Computed values

- B1 calcium monoselenide: PET-OMAD-S (machine-learned potential) V/N 25.3 Å³/atom